Compound & Case & Functional & Remark & Hf 4f7/2 core-level shift with respect to the substrate line [eV] \\
\hline
clean monoclinic HfO$_2$($\bar{1}$11) slab & surface Hf atom (bonded to 6 O, and to O of the adsorbate; 1.1 Å below the adsorbate-free surface's top heavy atom; one of 3 alike) beside the adsorbed product of the step Ti(OiPr)4 → Ti(OiPr)3* + OiPr*, coverage = 0.76/nm2 & PBEsol ΔSCF on r²SCAN+rVV10 geometries & its lab check passed, but had no case like this; the product may have lower forms; less sure for a transition metal in a compound & -0.04 \\